First-principles data

Compound & Space group & Case & Theory & Computed band gap (+) or band overlap (−) with spin–orbit coupling [eV] \\
\hline
SrB2C6 & P6/mmm & temperature: 300, doping: 20 & DFT-r2SCAN & -0.40 \\
KAgAu2Se2 & C2/m & temperature: 300, doping: 20 & r2SCAN's bands with HSE06's correction to the gap (with spin-orbit coupling) & 1.97 \\
Cs2CuSb & Cmcm & temperature: 600, doping: 20 & r2SCAN's bands with HSE06's correction to the gap (with spin-orbit coupling) & 1.83 \\
kesterite Cu2ZnGeS4 & I-4 & temperature: 300, doping: 20 & r2SCAN's bands with HSE06's correction to the gap (with spin-orbit coupling) & 1.90 \\
Ta3Rh2IrSn3 & Imm2 & temperature: 300, doping: 20 & r2SCAN's bands with HSE06's correction to the gap (with spin-orbit coupling) & 1.61 \\
NaCuSe & P4/nmm & temperature: 300, doping: 20 & r2SCAN's bands with HSE06's correction to the gap (with spin-orbit coupling) & 1.15 \\